Calculated properties

Within LAK on r2SCAN geometries, an O atom (bonded to 1 In, 1 Ga and 1 Zn at 1.82 to 2.11 Å) in non-crystalline In–Ga–Zn oxide with [In]:[Ga]:[Zn] = 1:1:2 (quenched sample no. 4, free of defects) (remark: such values missed their lab check; a learned potential made the glass) is found to have a quadrupole coupling C_Q of ¹⁷O of 4.60 MHz.